Simulation summary

chalcopyrite MgSiP2, light: sun, lifetime: 1, gap: HSE06, bands: semilocal / AMSET (on r²SCAN's bands) / electron drift mobility in the PV cell 413.5 cm²/Vs / hole drift mobility in the PV cell 210.3 cm²/Vs